DFT results

DFT (PBEsol) run on TiTaAgC in R3m, No. 160 finished: bulk modulus B_0 = 165 GPa
DFT (PBEsol) run on Ba2Rh2Ga in R-3m (remark: without LO-TO splitting) finished: maximum zone-center phonon frequency (no LO-TO splitting) = 217 1/cm
hybrid DFT (HSE06) run on IrSiGe in Pmn21, No. 31 finished: wavenumber of the lowest-lying optical phonon at the Brillouin zone centre (negative if imaginary) = 70.85 1/cm
HSE12s run on SrIr2As2 in I4/mmm finished: average DOS within approximately ±0.2 eV of the Fermi level = 0.337 states/eV per atom
DFT-LDA run on CsPbIrH6 in P3m1, No. 156 finished: formation energy = -0.3 eV/atom
HISS+SOC run on Zr2PtPdGa2 in P-6m2, No. 187 finished: calculated VBM–CBM gap = 0.0 eV
DFT (r2SCAN) run on SrAg2Te2 in P-3m1, No. 164 finished: electron band mass = 0.14 m_0
MS-PBEl run on Ge5Pb3C6 in Cm, No. 8 finished: calculated VBM–CBM gap = 0.0 eV
DFT (r2SCAN) run on Pd2CuSn4 in R-3m, No. 166, +0.8% biaxial strain in the (10-10) plane finished: cell length a = 4.281 Å, cell length c = 27.43 Å, mass density = 8.520 g/cm3, avg. NN distance r_NN = 2.680 Å, shortest Cu–neighbor distance in the first coordination shell = 2.611 Å, maximum distance from Cu to its first-shell neighbors = 2.783 Å
RPA@r2SCAN run on ZrScAu2 in P4mm, No. 99 (remark: doubtful: the cell and its end members may not have kept one structure) finished: mixing energy relative to ZrAu and ScAu in the P4/nmm structure = 39.44 meV/atom
vdW-DF3-opt2 run on Ga2Al5As2Sb5 in R3m, No. 160 finished: calculated VBM–CBM gap = 0.2 eV
DFT (PBEsol) run on KLiBe2P2 in P-3m1 finished: average volume per atom = 17 Å³ per atom
rVV10 run on SiGe3S4Se4 in P1, No. 1 finished: average volume per atom = 26 Å³ per atom
DFT (r2SCAN) run on Ba2AlTaO6 in Fm-3m finished: static relative permittivity = 24
DFT-LDA run on Sr6AlFeO2 in Fm-3m, No. 225, -1.5% uniaxial strain along [111], other dimensions held finished: average DOS within approximately ±0.2 eV of the Fermi level = 1.223 states/eV per atom, spin polarisation near the Fermi level = -53.79 %, maximum local spin moment = 2.760 μ_B
M06-SX run on Mg2LaZn3 in P6/mmm finished: average DOS within approximately ±0.2 eV of the Fermi level = 0.284 states/eV per atom
hybrid DFT (HSE06) run on MgZrN2 in R-3m finished: calculated VBM–CBM gap = 2.1 eV
DFT (PBEsol) run on double perovskite Ba2ScTaO6 finished: wavenumber of the lowest-lying optical phonon at the Brillouin zone centre (negative if imaginary) = 84.73 1/cm
WC run on ScCuPb in F-43m, on the lattice of ScAuPb finished: calculated VBM–CBM gap = 0.0 eV
DFT (r2SCAN) run on KLi6AsO6 in R-3m, No. 166 finished: electron band mass = 0.52 m_0
HISS+SOC run on Tl3TeCl in C2/m, No. 12 finished: calculated VBM–CBM gap = 0.8 eV
vdW-DF2 run on Cd2Sn3O8 in C2/m, No. 12, at 6 GPa finished: calculated minimum direct band gap = 0.827 eV
mBEEF run on Ta2TiIr in Fm-3m, No. 225 finished: formation energy = -0.4 eV/atom
WC run on ZnCd2HgS4 in P-42m, No. 111 finished: aggregate shear-wave velocity V_S = 1.907 km/s, θ_D^el = 223.5 K